Calculated properties

Au(111) (clean surface), Cl atom (bonded to 3 Au of the surface) of the adsorbed product of the step MoCl5 → MoCl4* + Cl*, coverage 0.86 per nm² by RPBE ΔSCF on r²SCAN+rVV10 geometries (remark: not checked against measurements; the real surface's full reconstruction is left out; the product may have lower forms) → core-level Cl 2p3/2 binding-energy shift (relative to Cl bonded to H in gaseous HCl, after adding the adsorbate-free surface's work function) -4.94 eV
OH-terminated anatase TiO$_{2}$(001) (4.7 terminal OH nm⁻²), Cl atom (bonded to Si; accepting an H bond from O) of intact adsorbed SiH2Cl2, coverage 0.78 per nm² by r²SCAN ΔSCF on r²SCAN+rVV10 geometries (remark: not checked against measurements; the real surface's full reconstruction is left out; partly dissociated, with a bond stretched by over 18%) → core-level Cl 2p3/2 binding-energy shift (relative to Cl bonded to Si in gaseous SiH2Cl2) -1.10 eV, initial-state part of the Cl 2p3/2 shift (relative to Cl bonded to Si in gaseous SiH2Cl2) 0.32 eV, final-state (screening) part of the Cl 2p3/2 shift (relative to Cl bonded to Si in gaseous SiH2Cl2) -1.42 eV
clean MgO(100), Cl atom (in Cl3Si; bonded to Si, and to Mg of the surface; Cl-Si 2.07 Å, Cl-surface Mg 2.68 Å) of the adsorbed product of the step Si2Cl6 → SiCl3* + SiCl3* (SiCl3 = trichlorosilyl), coverage 0.71 per nm² by PBEsol ΔSCF on r²SCAN+rVV10 geometries (remark: not checked against measurements; the product may have lower forms) → core-level Cl 2p3/2 binding-energy shift (relative to Cl bonded to Si in gaseous Si2Cl6) -1.50 eV
bare monoclinic HfO2(001), Cl atom (bonded to Ti, and to Hf of the surface) of intact adsorbed TiCl4, coverage 0.95 per nm² by PBEsol ΔSCF on r²SCAN+rVV10 geometries (remark: not checked against measurements; the surface is metastable, as it has a lower form; at best metastable, as a reacted form is lower) → core-level Cl 2p3/2 binding-energy shift (relative to Cl bonded to Ti in gaseous TiCl4) -1.13 eV
clean Si-Co-Si trilayer-terminated CoSi$_{2}$(111), Cl atom (bonded to W, and to Si of the surface; one of 2 alike) of intact adsorbed WOCl4, coverage 0.91 per nm² by PBEsol ΔSCF on r²SCAN+rVV10 geometries (remark: not checked against measurements; partly dissociated, with a bond stretched by over 18%; at best metastable, as a reacted form is lower) → core-level Cl 2p3/2 binding-energy shift (relative to Cl bonded to W in gaseous WOCl4, after adding the adsorbate-free surface's work function) -2.04 eV
bare Cu2O(111), Cl atom (in Cl2HSi; bonded to Si, and to Cu of the surface) of reacted SiHCl3 (split into Cl2HSi (on Cu and O) and Cl (on Cu)), coverage 0.81 per nm² by PBEsol ΔSCF on r²SCAN+rVV10 geometries (remark: not checked against measurements; another termination may be more stable; the surface is metastable, as it has a lower form; includes a rearrangement of the slab; other products may be lower) → core-level Cl 2p3/2 binding-energy shift (relative to Cl bonded to Si in gaseous SiHCl3) -0.96 eV
hydroxylated α-Al2O3(0001), with 15.3 bridging OH per nm², Cl atom (in Cl3W; bonded to W; accepting an H bond from O; one of 3 alike) of the adsorbed product of the step O-H* + O-WCl4* → (O)2WCl3* + HCl (earlier: WCl5 binds at O-H and loses Cl as HCl), coverage 0.73 per nm² by PBEsol ΔSCF on r²SCAN+rVV10 geometries (remark: not checked against measurements; the product may have lower forms; less sure, as electrons probably drifted into a level that the hole pulls down) → core-level Cl 2p3/2 binding-energy shift (relative to Cl bonded to H in gaseous HCl) -5.01 eV
(111)-oriented bixbyite In$_{2}$O$_{3}$ with a bare surface, Cl atom (bonded to Mo, and to In of the surface) of intact adsorbed MoO2Cl2, coverage 0.56 per nm² by r²SCAN ΔSCF on r²SCAN+rVV10 geometries (remark: not checked against measurements; at best metastable, as a reacted form is lower) → core-level Cl 2p3/2 binding-energy shift (relative to Cl bonded to Mo in gaseous MoO2Cl2) -2.01 eV, initial-state part of the Cl 2p3/2 shift (relative to Cl bonded to Mo in gaseous MoO2Cl2) -0.58 eV, final-state (screening) part of the Cl 2p3/2 shift (relative to Cl bonded to Mo in gaseous MoO2Cl2) -1.43 eV
(0001) surface of α-quartz (SiO$_{2}$) with 9.7 geminal silanol groups per nm², Cl atom (bonded to Ta; Cl-Ta 2.31 Å; one of 4 alike) of intact adsorbed TaCl5, coverage 0.70 per nm² by r²SCAN ΔSCF on r²SCAN+rVV10 geometries (remark: not checked against measurements) → core-level Cl 2p3/2 binding-energy shift (relative to Cl bonded to Ta in gaseous TaCl5, a mean over 5 such atoms) -1.21 eV, initial-state part of the Cl 2p3/2 shift (relative to Cl bonded to Ta in gaseous TaCl5, a mean over 5 such atoms) -0.49 eV, final-state (screening) part of the Cl 2p3/2 shift (relative to Cl bonded to Ta in gaseous TaCl5, a mean over 5 such atoms) -0.72 eV
zinc-blende ZnS(110) with as many H$_{2}$S as top-layer Zn, one in three dissociated to SH and H, Cl atom (in Cl3Ti; bonded to Ti; one of 3 alike) of the adsorbed product of the step S-H* + TiCl4 → S-TiCl3* + HCl, coverage 0.82 per nm² by r²SCAN ΔSCF on r²SCAN+rVV10 geometries (remark: not checked against measurements; the surface is metastable, as it has a lower form; the product may have lower forms) → core-level Cl 2p3/2 binding-energy shift (relative to Cl bonded to Ti in gaseous TiCl4) -2.13 eV, initial-state part of the Cl 2p3/2 shift (relative to Cl bonded to Ti in gaseous TiCl4) -0.83 eV, final-state (screening) part of the Cl 2p3/2 shift (relative to Cl bonded to Ti in gaseous TiCl4) -1.30 eV
bare monoclinic ZrO2(-111), Cl atom (bonded to 2 Zr of the surface) of reacted SiMe2Cl2 (split into C2H6ClSi (on O and Zr) and Cl (on Zr)), coverage 0.75 per nm² by HSE06 ΔSCF on r²SCAN+rVV10 geometries (remark: not checked against measurements; other products may be lower) → core-level Cl 2p3/2 binding-energy shift (relative to Cl bonded to Si in gaseous SiMe2Cl2) -2.44 eV